formula & symmetry & system & theory & remark & result \\
\hline
polar orthorhombic (Pca21) HfO2 with La on 6.25% of the cation sites and H on 3.12% of the anion sites & - & stress-free, one quasi-random Hf30La2O62H2 cell, uniform polarization reversal with the polar and spacer layers swapping roles & DFT (r2SCAN) & not checked against measurements & ferroelectric switching barrier 68.4 meV per formula unit; total energy change on polarization reversal with the dopant configuration frozen 34.6 meV per formula unit; half of the polarisation reversal 2P_s along the c-axis 48.0 μC/cm² \\
H$_2$O* + Cl* → HCl* + OH* on Mo(110) (5.3 Cl/nm² precoverage) & - & surface cell area 1.12 nm² & RPBE//rev-vdW-DF2 & an adsorbed state may be short-lived; the saddle has no imaginary mode on a rigid slab; the layer rearranges into a higher form than its reference, and a lower one may exist & E$_a$ of the reverse step, with the products adsorbed apart as the reference 0.11 eV \\
NH$_2$/NH-terminated β-Si$_3$N$_4$(10$\bar{1}$0) (4.5/4.5 per nm²) after swapping 0.8 NH$_2$ per nm² for F & - & 1.32 nm² surface cell & r2SCAN+rVV10 & - & E$_{HOMO}$ of the slab's top half (vs. vacuum level) -4.99 eV; E$_{CBM}$ − E$_{vac}$ for the slab's top half -0.73 eV \\
ordered Hf$_{0.5}$Zr$_{0.5}$O$_2$ & Pc & vacancy–Ta defect pair (V$_{Hf}$–Ta$_{Hf}$), defect with net charge -1 in the polar orthorhombic polymorph, (001) planes occupied alternately by hafnium and zirconium & DFT (r2SCAN) & such values missed their lab check & initial-state chemical shift of the oxygen 1s binding energy, referenced to the perfect lattice, for the atom with the higher value of 2 distinct kinds lying 3.0 Å from the centre of the defect 1.12 eV; initial-state O 1s core-level shift ΔE$_B$ with respect to the perfect crystal for the atom at 3.1 Å from the defect centre -0.90 eV; initial-state O 1s core-level shift ΔE$_B$ with respect to the perfect crystal for the atom at 3.2 Å from the defect centre -0.69 eV; initial-state O 1s core-level shift ΔE$_B$ with respect to the perfect crystal for the atom at 3.3 Å from the defect centre -0.71 eV; initial-state O 1s core-level shift ΔE$_B$ with respect to the perfect crystal for the atom at 3.4 Å from the defect centre -0.15 eV; initial-state O 1s core-level shift ΔE$_B$ with respect to the perfect crystal for the atom at 3.6 Å from the defect centre -0.27 eV \\
cubic cobalt disilicide & Fm$\bar{3}$m & random distribution of Ar on the Co sublattice, concentration 9% on the cobalt sublattice, 2.9 per 100 sites overall & r2SCAN on PBEsol geometries & many defects may have changed form on relaxing & approximate Co share of the projected DOS at the Fermi level 73 %; approximate Si share of the projected DOS at the Fermi level 26 %; approximate Ar share of the projected DOS at the Fermi level 1 % \\
gas-phase dissociative electron attachment e⁻ + HfCp(NH2)2 → HfCp(NH2) + NH2⁻ & - & - & CCSD(T)//ωB97X-D3(BJ) & not checked against measurements & 0 K thermochemical threshold energy 3.66 eV \\
HF* → F* + H* on Si-terminated Mo$_3$Si(110) with 17.7 F/nm² preadsorbed & - & surface cell area 1.35 nm² & harmonic transition-state theory on RPBE//rev-vdW-DF2 & the surface itself rearranges; the layer rearranges into a higher form than its reference, and a lower one may exist; the barrier may be too high, as the path starts above the reactants' lowest state & log10 of the reverse rate constant in s⁻¹ at 300 °C, per site at unit coverages -1.6 \\
ligand redistribution TaH$_2$Cl$_3$(g) + SiH$_4$(g) → TaH$_3$Cl$_2$(g) + SiH$_3$Cl(g) & - & - & PW6B95-D3(BJ)//ωB97X-D3(BJ) & not checked against measurements & ΔH$_{rxn}$ at 298 K 68.8 kJ mol⁻¹ \\
clean silicon (111) surface with its 2×2 adatom–rest-atom reconstruction & - & F atom (bonded to Si of the surface) of reacted HF (split into F (on Si) and H (on Si)), θ = 0.65 nm⁻² & PBEsol ΔSCF on r2SCAN+rVV10 geometries & the real surface's full reconstruction is left out; other products may be lower & F 1s BE (vs. E$_{vac}$ of the adsorbate-free surface, one-point calibration to experiment) 690.58 eV \\
a shorted capacitor of wurtzite Al0.67Sc0.33N (0001) between Ti-ended TiN(111) electrodes & - & 8 cation planes thick, ordered alloy with zigzag chains of the rarer cation, rock-salt TiN strained to fit the film, abrupt single-domain model, with Hf in place of all the outermost cations at its top interface, polarized away from the top interface & r2SCAN+rVV10 & not checked against measurements; the electrode is strained by up to 5.6% & zero-field surface-normal polarization of the local structure at mid-thickness (layered hexagonal P6₃/mmc phase taken as P = 0) 112.1 μC/cm²; electric displacement field at the center of the film 115.1 μC/cm²; mid-film ε$_⊥$ (vs. bulk clamped to the film's in-plane lattice) 0.6 % \\
4H-carborundum & - & Re on the Si site (Re$_{Si}$), 4H, Si(h) site, charge state +1, 2 unpaired electrons, free-carrier scattering neglected, defect concentration 1×10²⁰ cm⁻³ & PBEsol (partly with r2SCAN force constants) + T-matrix and Boltzmann transport & the same calculation in r2SCAN missed its lab check on dopants that give free carriers; the defect's scattering is probably a little low; leaves out scattering by the defect's spin or reorientation; from a small supercell, whose images affect the defect strongly & average defect scattering rate of 2 THz phonons from the force-constant difference alone 0.11 ns⁻¹; average defect scattering rate of 3 THz phonons from the force-constant difference alone 0.59 ns⁻¹; average defect scattering rate of 4 THz phonons from the force-constant difference alone 1.9 ns⁻¹; average defect scattering rate of 6 THz phonons from the force-constant difference alone 14 ns⁻¹; average defect scattering rate of 8 THz phonons from the force-constant difference alone 88 ns⁻¹; average defect scattering rate of 12 THz phonons from the force-constant difference alone 51 ns⁻¹ \\
α-cristobalite SiO$_2$(101) surface with 4.9 single silanol groups per nm² & - & band of the O-H stretch of hydrogen-bonded OH bonded to Si (the lower in wavenumber of 2 such; one mode per cell) at the reacting site after the step Ru(chd)(CO)3 → Ru(chd)(CO)2* + CO (chd = 1,3-cyclohexadiene), cell area 1.6 nm² & r2SCAN+rVV10 & such values missed their lab check in r2SCAN+rVV10; the product may have lower forms; rough for a hydrogen-bonded group & anharmonic frequency (Morse estimate) 3478 cm-1 \\